Simulation summary

Compound; Space group; System; Theory; Remark; Result
GdSbO4; No. 13; -; DFT-PBEsol; -; volume 12.8 Å³ per atom
CuGaAl; No. 129; (100) surface, 10.2 Å film; GAM; doubtful; density of states within about 0.2 eV of the Fermi level 0.290 states/eV per atom
Cd4ZnS4Te; No. 44; neutral Cd_i defect, 30-atom cell, from the pure elements; DFT-PBEsol; -; defect formation energy 2.24 eV
C15 TiCo2; Fd-3m; -; PBEsol+DMFT; -; "largest lasting moment of a d shell in the paramagnet 0.224 μB; largest instantaneous moment of a d shell 1.633 μB"